First-principles data

Formula	Symmetry	Case	Theory	E(compound) − E(competing-phase mixture) in DFT-LDA [meV per atom]
TaWSi4	P6_222, No. 180	compare: mixture	LDA against the same mixture	33
K3Bi4Te8	P-3m1	compare: mixture	LDA against the same mixture	43
Ac3Au2Si2	Immm	compare: mixture	LDA against the same mixture	20
BaNiSn3	I4mm, No. 107	compare: mixture	LDA against the same mixture	-36
Rh3Ge7	Im-3m, No. 229	compare: mixture	LDA against the same mixture	-21
ZrTi2Ga	Cmcm	compare: mixture	LDA against the same mixture	17
LuRe2BC	Cmcm, No. 63	compare: mixture	LDA against the same mixture	21
Ba2Pd2In	C2/c, No. 15	compare: mixture	LDA against the same mixture	-23
half-Heusler FeTiTe	-	compare: mixture	LDA against the same mixture	-87